DFT results

Ag5AuZn6 in Cmmm; r2SCAN; heat of formation -0.1 eV atom⁻¹
C10H12Co2N2O10 in P2_1/c, monoclinic; r²SCAN+rVV10; heat of formation -0.7 eV atom⁻¹
Tl2Li3 in R-3m, rhombohedral; r2SCAN; heat of formation -0.3 eV atom⁻¹
VW2 in I4/mmm; r2SCAN; heat of formation -0.1 eV atom⁻¹
CaHgCl2 in R-3m; r²SCAN+rVV10; heat of formation -2.0 eV atom⁻¹
NaH2ICl8 in C2/m; r²SCAN+rVV10; heat of formation -0.7 eV atom⁻¹
Heusler AlZrCu2; r2SCAN; heat of formation -0.4 eV atom⁻¹
Fe5B2P in I4/mcm, tetragonal; r2SCAN; heat of formation -0.3 eV atom⁻¹
δ-platinum dibismuthide; r²SCAN+rVV10; heat of formation -0.3 eV atom⁻¹
SnMnRb2Cl6 in Fm-3m, cubic; r²SCAN+U+rVV10; heat of formation -1.7 eV atom⁻¹
Ti2S3 in Cc; r2SCAN; heat of formation -1.6 eV atom⁻¹
GaAgCu6 in P-6m2, hexagonal; r2SCAN; heat of formation 0.0 eV atom⁻¹